First-principles data

Calculations on Sc₅UC₅ (space group C2/m, no. 12) with r2SCAN meta-GGA (remark: the magnetic order is undecided) yield a net spin moment of 0.09 μB per atom. Calculations on a cubic CdS(110)/cubic Rb₂Se(110) junction with r2SCAN+rVV10 with HSE06 band edges yield a valence-band offset (CdS minus Rb₂Se) of -0.318 eV and a conduction-band offset (CdS minus Rb₂Se) of -0.839 eV. Calculations on Cm AlGa3N4(010) [wurtzite (11-20)] on P4mm BaTiO3(110) with r2SCAN+rVV10 yield a work of separation per unit area of 1.55 J/m^2, a shortest interfacial contact distance of 1.81 Å and a dipole potential step across the interface of 1.60 eV. Calculations on cubic Si(100) with a loellingite FeAs₂(101) overlayer with r2SCAN+rVV10 yield a work of separation per unit area of 2.22 J/m^2, a shortest interfacial contact distance of 2.30 Å and a dipole potential step across the interface of -0.131 eV. With r2SCAN with HSE06 band edges, we obtain for the interface between W₃Pb and a-SiO₂ (remark: a learned potential made the glass; doubtful) a p-type SBH of 4.97 eV. With r2SCAN+rVV10, we obtain for monolayer antimonene on IrO2(110) (remark: the sheet didn't stay whole) a work of adhesion W_adh for rigid separation of 2.45 J/m^2, a height of the monolayer above the substrate surface of 1.49 Å, a work function Φ of the contact of 5.98 eV and a vacuum level shift on adding the 2D layer of -1.75 eV. Calculations on D03 LaMg₃(100) with a tetragonal TiGa₃(001) overlayer with r2SCAN+rVV10 yield a work of separation per unit area of 2.17 J/m^2, a shortest interfacial contact distance of 3.02 Å and a work function difference (TiGa₃ minus LaMg₃) of 1.38 eV. With r2SCAN meta-GGA, we obtain for SnHf₃O₈ (space group P1̄, no. 2) a crystallographic density D_x of 9.31 g/cm3, an E_hull (compound itself excluded from the hull) of 41 meV/atom and a cohesive energy of 7.03 eV/atom.